Simulation summary

compound & space group & system & theory & configurational energy relative to the ordered P-3m1 structure containing 67% unlike pairs [meV atom⁻¹] \\
\hline
FeMo2 & P-3m1 & P-3m1 order with 42% unlike pairs & PET-OMat-S (machine-learned potential) & -28.46 \\